crystal	case	method	remark	transition level above valence band of 4H-SiC (+2/0) [eV]
near-interface H-decorated P_Si defect in the polar-face SiO2/4H-SiC stack	3.2 Å into the 4H-SiC from interface 1, the Si face, (0001), of 4H-SiC against SiO2	r2SCAN meta-GGA	one site in one model; the passivant doesn't stay bonded at the defect; the same calculation in HSE06 missed its lab check	0.96